Simulation summary

According to an independent-particle absorption spectrum (r2SCAN, shifted to HSE06's gap), tetragonal YBiO2I2 in P4mm (gap: HSE06, wavelength: 775, thickness: 500) has a calculated absorption onset offset E_onset − E_g of 0.49 eV, a variation of the optical absorption onset with polarisation of 0.15 eV, an absorption coefficient at 775 nm of 0.00 per μm, a theoretical maximum solar cell efficiency for a film 500 nm thick of 2.6 %, a real refractive index (775 nm) of 2.46 and a Δn(775 nm) of 0.181.
At the an independent-particle absorption spectrum (r2SCAN+rVV10, shifted to HSE06's gap) level, orthorhombic CsBi2CuS4 in Cmc21 (gap: HSE06, wavelength: 589, thickness: 500) shows a calculated absorption onset offset E_onset − E_g of 0.06 eV, a variation of the optical absorption onset with polarisation of 0.14 eV, an absorption coefficient at 589 nm of 6.08 per μm, a theoretical maximum solar cell efficiency for a film 500 nm thick of 29.0 %, a real refractive index (589 nm) of 4.03 and a Δn(589 nm) of 0.810.
According to an independent-particle absorption spectrum (r2SCAN, shifted to HSE06's gap), monoclinic Tl3BSe3 in P21/m (gap: HSE06, wavelength: 589, thickness: 500) has a calculated absorption onset offset E_onset − E_g of 0.60 eV, a real refractive index (589 nm) of 3.39 and a Δn(589 nm) of 0.537.
According to an independent-particle absorption spectrum (r2SCAN+rVV10, shifted to HSE06's gap), trigonal YHgBr3 in P-3 (gap: HSE06, wavelength: 589, thickness: 500) has a calculated absorption onset offset E_onset − E_g of 0.54 eV, a variation of the optical absorption onset with polarisation of 0.40 eV, an absorption coefficient at 589 nm of 0.77 per μm, a theoretical maximum solar cell efficiency for a film 500 nm thick of 17.5 %, a real refractive index (589 nm) of 2.52 and a Δn(589 nm) of 0.602.
According to an independent-particle absorption spectrum (r2SCAN, shifted to HSE06's gap), rhombohedral MgSiF6 in R-3 (gap: HSE06, wavelength: 157, thickness: 500) has a calculated absorption onset offset E_onset − E_g of 0.55 eV, a variation of the optical absorption onset with polarisation of 0.01 eV, an absorption coefficient at 157 nm of 0.00 per μm, a theoretical maximum solar cell efficiency for a film 500 nm thick of 0.0 %, a real refractive index (157 nm) of 1.42 and a Δn(157 nm) of 0.001.
At the an independent-particle absorption spectrum (r2SCAN, shifted to HSE06's gap) level, Th3P4-type Th3As4 (gap: HSE06, wavelength: 589, thickness: 500) shows a calculated absorption onset offset E_onset − E_g of 0.24 eV, a variation of the optical absorption onset with polarisation of 0.00 eV, an absorption coefficient at 589 nm of 33.01 per μm, a theoretical maximum solar cell efficiency for a film 500 nm thick of 16.7 %, a real refractive index (589 nm) of 4.00 and a Δn(589 nm) of 0.000.
At the an independent-particle absorption spectrum (r2SCAN, shifted to HSE06's gap) level, orthorhombic LiCaP in Pnma (gap: HSE06, wavelength: 589, thickness: 500) shows a calculated absorption onset offset E_onset − E_g of 0.51 eV, a variation of the optical absorption onset with polarisation of 0.42 eV, an absorption coefficient at 589 nm of 0.02 per μm, a theoretical maximum solar cell efficiency for a film 500 nm thick of 11.4 %, a real refractive index (589 nm) of 3.00 and a Δn(589 nm) of 0.034.
According to an independent-particle absorption spectrum (r2SCAN+rVV10, shifted to HSE06's gap), triclinic SrPb2(PF6)F5 in P1 (gap: HSE06, wavelength: 589, thickness: 500) has a calculated absorption onset offset E_onset − E_g of 0.34 eV, a variation of the optical absorption onset with polarisation of 0.10 eV, an absorption coefficient at 589 nm of 0.00 per μm, a theoretical maximum solar cell efficiency for a film 500 nm thick of 0.0 %, a real refractive index (589 nm) of 1.63 and a Δn(589 nm) of 0.018.
At the an independent-particle absorption spectrum (r2SCAN, shifted to HSE06's gap) level, Li2ThN2 in P-3m1 (gap: HSE06, wavelength: 589, thickness: 500) shows a calculated absorption onset offset E_onset − E_g of 0.31 eV, a variation of the optical absorption onset with polarisation of 0.19 eV, an absorption coefficient at 589 nm of 0.00 per μm, a theoretical maximum solar cell efficiency for a film 500 nm thick of 1.0 %, a real refractive index (589 nm) of 2.54 and a Δn(589 nm) of 0.272.
According to an independent-particle absorption spectrum (r2SCAN+rVV10, shifted to HSE06's gap), monoclinic NbOCl2 in P21/c (gap: HSE06, wavelength: 589, thickness: 500) has a calculated absorption onset offset E_onset − E_g of 0.27 eV, an absorption coefficient at 589 nm of 1.70 per μm and a theoretical maximum solar cell efficiency for a film 500 nm thick of 12.4 %.
At the an independent-particle absorption spectrum (r2SCAN, shifted to HSE06's gap) level, Cs2Hg3Te4 in Pbcn (gap: HSE06, wavelength: 589, thickness: 500) shows a calculated absorption onset offset E_onset − E_g of 0.06 eV, a real refractive index (589 nm) of 3.39 and a Δn(589 nm) of 0.353.
In experiments on Tm2O3 (C2/m), the refractive index is 2.015 (B-type, at 589 nm, only one index listed). At the an independent-particle absorption spectrum (PBE, shifted to HSE06's gap) level, B-type Tm2O3 (gap: HSE06, wavelength: 589, thickness: 500) (remark: 4f levels left out) shows a calculated absorption onset offset E_onset − E_g of 0.27 eV, a variation of the optical absorption onset with polarisation of 0.33 eV, an absorption coefficient at 589 nm of 0.00 per μm, a theoretical maximum solar cell efficiency for a film 500 nm thick of 0.0 %, a real refractive index (589 nm) of 2.00 and a Δn(589 nm) of 0.039.
At the an independent-particle absorption spectrum (r2SCAN+rVV10, shifted to HSE06's gap) level, rhombohedral Bi2MgSe4 in R-3m (gap: HSE06, wavelength: 589, thickness: 500) shows a calculated absorption onset offset E_onset − E_g of 0.57 eV, a variation of the optical absorption onset with polarisation of 0.49 eV, an absorption coefficient at 589 nm of 6.42 per μm and a theoretical maximum solar cell efficiency for a film 500 nm thick of 21.3 %.
At the an independent-particle absorption spectrum (r2SCAN+D3, shifted to HSE06's gap) level, orthorhombic ordered TiNBr0.5Cl0.5 in Pmmn (gap: HSE06, wavelength: 589, thickness: 500) shows a calculated absorption onset offset E_onset − E_g of 0.38 eV, a variation of the optical absorption onset with polarisation of 1.60 eV, an absorption coefficient at 589 nm of 5.26 per μm and a theoretical maximum solar cell efficiency for a film 500 nm thick of 21.8 %.
According to r2SCAN+U, CrWCl6 in P2/m (gap: own, wavelength: 589, thickness: 500) has a calculated absorption onset offset E_onset − E_g of 1.10 eV, a calculated Kane energy E_P of the lowest direct interband transition of 0.00 eV, a variation of the optical absorption onset with polarisation of 0.27 eV, an absorption coefficient at 589 nm of 0.08 per μm, a theoretical maximum solar cell efficiency for a film 500 nm thick of 3.7 % and a real refractive index (589 nm) of 1.85.
According to an independent-particle absorption spectrum (r2SCAN, shifted to HSE06's gap), LuMoO4(OH) in P21/c (gap: HSE06, wavelength: 589, thickness: 500) has a calculated absorption onset offset E_onset − E_g of 0.07 eV, a real refractive index (589 nm) of 2.09 and a Δn(589 nm) of 0.066.